Computed values

clean Si(001)-2×1, band of the symmetric Si-Cl stretch of Cl bonded to Si (mixed with the motion of the slab's own bonds; Si-Si stretch of Si bonded to three Cl and Si; one mode per cell) at the reacting site after the step SiHCl3(g) → SiCl3* + H* (at the two atoms of one dimer (bare Si and bare Si)), 2.4 nm² cell by rev-vdW-DF2 (remark: the product may have lower forms; less sure, as it couples to atoms that were held) => harmonic frequency 356 cm⁻¹
low-cristobalite SiO2(101) (single-silanol coverage: 4.9 nm⁻²), band of the O-H stretch of OH bonded to Si (3 modes per cell) at the reacting site before the step O-H* + Si(nPr)(OMe)3 → O-Si(nPr)(OMe)2* + MeOH, A_cell = 1.6 nm² by DFT-PBEsol (remark: such values missed their lab check in r2SCAN+rVV10) => ω_harm (intensity-weighted mean) 3588 cm⁻¹